formula, space group, case, method, remark, isotropic ¹²⁵Te hyperfine coupling a [MHz], axial ¹²⁵Te hyperfine coupling b (A∥ = a + 2b) [MHz]
zinc-blende GaAs, -, "As(Ga)-Te(As), charge 0, spin 1/2, about C3v symmetry, nucleus: Te with 3 Ga at 2.63 Å, part of the defect, 3.43 Å from the atom with the most spin", HSE06, the isotropic part lacks core polarization; in a test radical the isotropic part was over 25% off the all-electron value, -44.4, -12.8
diamond cubic Si, "Fd-3m, no. 227", "Sn(Si)-Te(Si), charge +1, spin 1/2, about C3v symmetry, nucleus: Te with 3 Si at 2.62 to 2.63 Å and 1 Sn at 2.83 Å, part of the defect, 2.62 Å from the atom with the most spin", HSE06, probably depends on the cell's size; the isotropic part lacks core polarization; in a test radical the isotropic part was over 25% off the all-electron value, -3197, -17.1